## VFeSb (space group P6$_{3}$/mmc, no. 194), (11$\bar{2}$0)-oriented surface, 4.3 Å thin film
GGA-PBEsol results
remark: doubtful
surface energy: 0.92 J m⁻²

## Mn$_{2}$VS$_{4}$ (space group C2/m, no. 12), (001)-oriented surface, 5.2 Å thin film
r²SCAN results
remark: doubtful
surface energy: 1.13 J m⁻²

## PdNi2 (space group P-3m1), (10-10) surface, 9.0 Å film
HSE06 results
remark: doubtful: it includes the strain energy of another functional's geometry
surface energy: 1.45 J m⁻²

## Pd3AuCu (space group C2/c), (001) surface, 6.7 Å film
MS-PBEl results
remark: doubtful: it includes the strain energy of another functional's geometry
surface energy: 1.34 J m⁻²